First-principles data

| compound | space group | system | method | computed minimum direct energy gap [eV] |
|---|---|---|---|---|
| rhombohedral AgSiP | R3m | - | HSE06 | 1.746 |
| trigonal AlGaSb2 | P3m1 | uniaxial strain ∥ [0001]: +2% | r2SCAN | 0.484 |